DFT results

r2SCAN gives TlPO4 (Cmcm) a vibrational frequency with the highest IR intensity of 910 cm-1, an intensity of the strongest infrared line of 1601 km/mol, a sum of IR intensities of 5113 km/mol and a max. polar LO freq. of 1139 cm-1.
r2SCAN predicts that Ag2SiS3 (P21/c) has a vibrational frequency with the highest IR intensity of 551 cm-1, an intensity of the strongest infrared line of 613 km/mol, a sum of IR intensities of 1775 km/mol and a max. polar LO freq. of 592 cm-1.
r2SCAN gives CsMgPO4 (P21/c) a vibrational frequency with the highest IR intensity of 1032 cm-1, an intensity of the strongest infrared line of 841 km/mol, a sum of IR intensities of 3791 km/mol and a max. polar LO freq. of 1175 cm-1.
r²SCAN+U and HSE06 predicts that Tutton's salt Cs2Ni(SO4)2·6H2O has a vibrational frequency with the highest IR intensity of 3393 cm-1, an intensity of the strongest infrared line of 3291 km/mol, a sum of IR intensities of 27836 km/mol and a max. polar LO freq. of 3508 cm-1.
r²SCAN and HSE06 gives AgB2O4 (I-42d) a vibrational frequency with the highest IR intensity of 925 cm-1, an intensity of the strongest infrared line of 1324 km/mol, a sum of IR intensities of 7072 km/mol and a max. polar LO freq. of 1172 cm-1.
r2SCAN gives LiInF4 (Pbcn) a vibrational frequency with the highest IR intensity of 476 cm-1, an intensity of the strongest infrared line of 228 km/mol, a sum of IR intensities of 1589 km/mol and a max. polar LO freq. of 593 cm-1.
r2SCAN predicts that LiCl (P63mc) has a vibrational frequency with the highest IR intensity of 330 cm-1, an intensity of the strongest infrared line of 344 km/mol, a sum of IR intensities of 523 km/mol and a max. polar LO freq. of 445 cm-1. Experiment gives LiCl (NaCl type, Fm-3m) a zone-centre LO phonon of 398 cm⁻¹ (infrared reflectivity oscillator fit).
r²SCAN+rVV10 and HSE06 gives AgVP2Se6 (P1) a vibrational frequency with the highest IR intensity of 440 cm-1, an intensity of the strongest infrared line of 389 km/mol, a sum of IR intensities of 1512 km/mol and a max. polar LO freq. of 498 cm-1.
r2SCAN predicts that orthorhombic Lu2Mo3O12 has a vibrational frequency with the highest IR intensity of 835 cm-1, an intensity of the strongest infrared line of 4324 km/mol, a sum of IR intensities of 15440 km/mol and a max. polar LO freq. of 996 cm-1.
r2SCAN predicts that Sr3Ga3Ge2NbO14 (P321) has a vibrational frequency with the highest IR intensity of 620 cm-1, an intensity of the strongest infrared line of 1921 km/mol, a sum of IR intensities of 16449 km/mol and a max. polar LO freq. of 832 cm-1.
r²SCAN+rVV10 and r²SCAN gives La2ZnSe4 (Fd-3m) a vibrational frequency with the highest IR intensity of 118 cm-1, an intensity of the strongest infrared line of 1036 km/mol, a sum of IR intensities of 2153 km/mol and a max. polar LO freq. of 215 cm-1.
r2SCAN gives Ag2Zr3OF12 (R-3m) a vibrational frequency with the highest IR intensity of 328 cm-1, an intensity of the strongest infrared line of 1279 km/mol, a sum of IR intensities of 7389 km/mol and a max. polar LO freq. of 690 cm-1.
r²SCAN+rVV10 and r²SCAN predicts that TeO2 (C2/c) has a vibrational frequency with the highest IR intensity of 342 cm-1, an intensity of the strongest infrared line of 1110 km/mol, a sum of IR intensities of 2498 km/mol and a max. polar LO freq. of 722 cm-1.
r²SCAN+U+rVV10 and HSE06 gives RbVCl3 (P63/mmc) a vibrational frequency with the highest IR intensity of 258 cm-1, an intensity of the strongest infrared line of 176 km/mol, a sum of IR intensities of 453 km/mol and a max. polar LO freq. of 331 cm-1.
r2SCAN gives WSb2O6 (P-1) a vibrational frequency with the highest IR intensity of 370 cm-1, an intensity of the strongest infrared line of 1331 km/mol, a sum of IR intensities of 13621 km/mol and a max. polar LO freq. of 950 cm-1.
r²SCAN and HSE06 gives Li2Cu5Si4O14 (P-1) a vibrational frequency with the highest IR intensity of 897 cm-1, an intensity of the strongest infrared line of 2221 km/mol, a sum of IR intensities of 16287 km/mol and a max. polar LO freq. of 1076 cm-1.